## Al6TeSe2S3 (space group P3m1, No. 156)
r2SCAN+D4 results
E_f: -0.8 eV/atom

## Ca2Ir4CdSi3 (space group P-4m2, No. 115)
r2SCAN results
E_f: -0.8 eV/atom

## RbB3S5 (space group P1, No. 1)
LDA results
remark: doubtful: it includes the strain energy of another functional's geometry
E_f: -0.7 eV/atom

## Hg3Cd5S7Se (space group P3m1)
WC results
remark: doubtful: it includes the strain energy of another functional's geometry
E_f: -0.5 eV/atom

## K2NaZrOF5 (space group I4mm, No. 107)
r2SCAN results
E_f: -3.4 eV/atom

## CsAlS2 (space group R-3m, No. 166)
r2SCAN results
E_f: -1.3 eV/atom

## PbTaNO2 (space group P4mm, No. 99)
SCAN results
E_f: -1.8 eV/atom

## V4Si2CN (space group P-3m1, No. 164)
PBEsol results
E_f: -0.8 eV/atom